DFT results

formula, case, method, remark, mean optical permittivity
"HfO₂ in the tetragonal P42/nmc structure with Tb replacing 12.5% of the cations, charge-balanced by vacancies on 3.12% of the O sites", "stress-free, Hf₂₈Tb₄O₆₂ SQS supercell, one configuration", DFT (LDA), "not checked against measurements; the tetragonal cell is distorted, and is tetragonal only on average; the cell is held, and may deform if free", 5.08
HfO₂ in the monoclinic P21/c phase with cation-site fractions of 6.25% Y and 3.12% Ti and a compensating O-site vacancy fraction of 1.56%, "stress-free, Hf₂₉Y₂TiO₆₃ SQS supercell, one configuration", DFT (PBEsol), not checked against measurements, 4.93
Hf₀.₅Zr₀.₅O₂ in the monoclinic P21/c phase with cation-site fractions of 12.5% La and 6.25% Si and a compensating O-site vacancy fraction of 3.12%, "stress-free, Hf₁₃Zr₁₃La₄Si₂O₆₂ SQS supercell, one configuration", DFT (r2SCAN), not checked against measurements, 4.49
t-phase HfO₂ (space group P42/nmc) with 9.38 cation% Y and 9.38 cation% P, "stress-free, Hf₂₆Y₃P₃O₆₄ SQS supercell, one configuration", hybrid DFT (HSE06), "not checked against measurements; the tetragonal cell is distorted, and is tetragonal only on average; the cell is held, and may deform if free", 4.18
tetragonal (P42/nmc) HfO2 with La on 6.25% of the cation sites and compensating vacancies on 1.56% of the O sites, "clamped to the polar phase's (111) plane at -1% biaxial strain, in its own lowest orientation, one quasi-random Hf30La2O63 cell", DFT (PBEsol), "not checked against measurements; the tetragonal cell is distorted, and is tetragonal only on average", 5.13
polar orthorhombic (Pca21) Hf0.5Zr0.5O2 with Al on 12.5% of the cation sites and compensating vacancies on 3.12% of the O sites, "stress-free, one quasi-random Hf14Zr14Al4O62 cell", DFT (PBEsol), not checked against measurements; a more distorted form of the stress-free polar phase is lower, 5.09
"m-HfO₂ (P21/c) with Zr on 75% of cation sites, layered dopant ordering in contiguous cation planes normal to the polar-phase c axis", "supercell of Zr₂₄Hf₈O₆₄, σij = 0 for all components", r2SCAN+rVV10, not checked against measurements, 4.82
"(Gd, Nb) co-doped monoclinic HfO₂ (P21/c) with 3.12% Gd and 3.12% Nb on the cation sites", "stress-free, Hf₃₀GdNbO₆₄ SQS supercell, one configuration", DFT (LDA), not checked against measurements, 5.04
polar o-ZrO₂ with 9.38% of the cations replaced by Ce, "stress-free, Zr₂₉Ce₃O₆₄ SQS supercell, one configuration", DFT (PBEsol), not checked against measurements, 5.75
tetragonal P42/nmc HfO₂ co-doped with La on 3.12% of cation sites and F on 1.56% of anion sites, "stress-free, Hf₃₁LaO₆₃F SQS supercell, one configuration", r2SCAN+rVV10, "not checked against measurements; the tetragonal cell is distorted, and is tetragonal only on average", 4.71
"neodymium-doped ZrO₂, monoclinic P21/c polymorph, 12.5% cation-site substitution, 3.12% of O sites vacant as compensation", "stress-free, Zr₂₈Nd₄O₆₂ SQS supercell, one configuration", DFT (r2SCAN), not checked against measurements, 4.73
"ZrO₂ in the tetragonal P42/nmc structure with Ca replacing 9.38% of the cations, charge-balanced by vacancies on 4.69% of the O sites", "stress-free, Zr₂₉Ca₃O₆₁ SQS supercell, one configuration", DFT (r2SCAN), "not checked against measurements; the tetragonal cell is distorted, and is tetragonal only on average", 4.88